First-principles data

DFT (PBEsol) predicts that Nb2WSi3C6 (space group P3m1) ([1-100] axis strained uniaxially by +1%) has a density of states within about 0.4 eV of the Fermi energy of 0.284 states/eV per atom, an energy relative to the unstrained structure of 1.018 meV atom⁻¹ and a uniaxial stress (tension positive) of 2.833 GPa.
r2SCAN meta-GGA predicts that TlGaF6 (space group R-3) (under biaxial strain of +3% in the (0001) plane) (remark: doubtful) has a harmonic mean of the directional hole effective masses of 2.852 m_e.
BEEF-vdW predicts that Ru3Rh2Co7 (space group P3m1) has a net magnetic moment μ of 1.00 μB per atom.
PET-OMAD-S (machine-learned potential) predicts that RuPt (space group P4/mmm) (+3.38% shear strain between [001] and [100]) (remark: without LO-TO splitting) has a top zone-centre optical mode of 215 1/cm.
HSE06 hybrid DFT predicts that 2H-barium nickel trioxide (under biaxial strain of +2% in the (11-20) plane) has a relative change in the (11-20) interplanar spacing of -1.087 %.
HSE03 predicts that PtNi3S6 (space group R-3) (R-3 site ordering, fraction of unlike pairs = 12%) has a computed band gap E_g of 0.00 eV.
HSE06 hybrid DFT gives Sn3Zn2CdS3Se3 (space group Cm) an average of the 4 shortest interatomic distances from the Sn site of 2.840 Å.
r2SCAN+rVV10 gives ordered RuOBr0.5Cl1.5 (space group C2) a formation energy per atom of -0.95 eV per atom.